Q: What does DFT (PBEsol) give for the (001) surface of Ti5O2 (space group C2/c) (5.4 Å film)?
A: The electronic DOS in a window of about ±0.2 eV centered on the Fermi energy is 1.020 states/eV per atom.

Task: estimate the r2SCAN meta-GGA result for the (112̄0) Co₃NiCu₃ surface (space group R3m, #160) (6.2 Å film).
Answer: electronic DOS in a window of about ±0.2 eV centered on the Fermi energy 0.651 states/eV per atom, spin polarisation in the vicinity of the Fermi level -57.82 % and largest atomic spin magnetic moment 2.128 μ_B